DFT results

Compound & Symmetry & Case & Functional & Remark & Result \\
\hline
AlGaScHf & Imma, #74 & - & MACE-MPA-0 (machine-learned potential) & - & formation energy per atom -0.42 eV/atom \\
(010)-oriented NbTaAsP surface & Imm2, #44 & 3.4 Å slab & rev-vdW-DF2 & doubtful: it includes the strain energy of another functional's geometry & E_surf 2.08 J/m^2 \\
VTiHfN3 & P3m1, #156 & - & DFT (PBEsol) & - & average DOS within approximately ±0.4 eV of the Fermi level 0.512 states/eV per atom \\
In3Sb3Se2STe6 & - & nanosheet & hybrid DFT (HSE06) & doubtful & electron affinity (EA) 4.87 eV \\